[r2SCAN meta-GGA] single Pt impurity in carbon-doped silicon oxide (SiCOH) with 25% CH2 bridging, charge -1, mean over cells' lowest sites (remark: the glass is a bond-switching model): Pt Bader charge = -0.56 e, net spin moment = 1 Bohr magnetons
[DFT (PBEsol)] FePt in P4/mmm, L10 structure: Bader charge of Pt on the site beside 8 Fe and 4 Pt = -0.63 e, Bader charge of Fe on the site beside 8 Pt and 4 Fe = 0.63 e, μ_Pt = 0.33 Bohr magnetons, μ_Fe = 2.84 Bohr magnetons
[r2SCAN meta-GGA] Mo2C in Pbcn, Pt migration by the vacancy mechanism, on Mo's site, paired with a vacancy of Mo, axes a < c < b: net atomic charge of Pt from Bader analysis, lowest-energy state = -0.31 e, μ(Pt) in the lowest-energy state = 0 Bohr magnetons, ground-state relaxation volume = -4.3 Å^3, minimum Pt-C distance in the ground state = 2.08 Å
[r2SCAN meta-GGA] TaN in P-6m2, Pt migration by the interstitial mechanism: net atomic charge of Pt from Bader analysis, lowest-energy state = -1.01 e, μ(Pt) in the lowest-energy state = 0 Bohr magnetons, ground-state relaxation volume = 27.6 Å^3, minimum Pt-N distance in the ground state = 2.04 Å, minimum Pt-Ta distance in the ground state = 2.41 Å
[r2SCAN meta-GGA] Pt interstitial in a-Al2O3, charge +4, mean over cells' lowest sites (remark: a learned potential made the glass; charge or spin leaves the guest in some cells; an electronic state is unsure): Pt Bader charge = 1.45 e, net spin moment = 0.0 Bohr magnetons
[r2SCAN meta-GGA] Ta2C in P-3m1, Pt migration by the interstitial mechanism: net atomic charge of Pt from Bader analysis, lowest-energy state = -1.97 e, μ(Pt) in the lowest-energy state = 0 Bohr magnetons, ground-state relaxation volume = 21.4 Å^3, minimum Pt-Ta distance in the ground state = 2.34 Å
[r2SCAN meta-GGA] NiSi2 in Fm-3m, Pt migration by the vacancy mechanism, on Si's site, paired with a vacancy of Si: net atomic charge of Pt from Bader analysis, lowest-energy state = -0.98 e, μ(Pt) in the lowest-energy state = 0 Bohr magnetons, ground-state relaxation volume = -9.6 Å^3, minimum Pt-Si distance in the ground state = 2.56 Å, minimum Pt-Ni distance in the ground state = 2.57 Å